Simulation summary

Task: estimate the rev-vdW-DF2 result for the ZrSi₂(021) slab with one Mo atom substituted at the Zr site 1.1 Å below its Si-terminated surface (axes c < a < b).
Answer: height of Mo above the clean surface's top atoms -1.39 Å, displacement of Mo from the lattice site 0.31 Å, distance from Mo to the nearest Si 2.53 Å, Bader charge of Mo 0.28 e and largest displacement of a host atom 0.26 Å

Task: estimate the r2SCAN result for the Ge(In)-N(O) complex in bixbyite indium oxide [Ia3̄] (q = 0, point group C1).
Answer: bond length N-Ge (at the defect) 1.921 Å and net spin moment 0 μB

Q: What does rev-vdW-DF2 give for the loss of one F atom from adsorbed Al(C₂H₅)F to the Al/Rh-terminated RhAl(110) surface, leaving Al(C₂H₅)* and F* (remark: this method puts whole depositions too far uphill)?
A: The reaction energy (each species adsorbed separately) is 0.72 eV.

Q: What does harmonic transition-state theory on r2SCAN+rVV10//rev-vdW-DF2 give for the reaction MoH(cyclo[CCHCHCHCH])(CO)3* → MoH(CO)3* + cyclo[CCHCHCHCH]* on Mo(110) (remark: the same calculation in rev-vdW-DF2 missed its lab check on barriers; the barrier may be far too high, as the path may not begin at the reactant's lowest pose)?
A: The log10 of the forward rate constant in s⁻¹ (200 °C) is 5.0, the log10 of the forward rate constant in s⁻¹ (300 °C) is 6.4, the log10 of the forward rate constant in s⁻¹ (400 °C) is 7.4 and the log10 of the backward rate constant in s⁻¹ (300 °C, per site at unit coverages) is 1.1.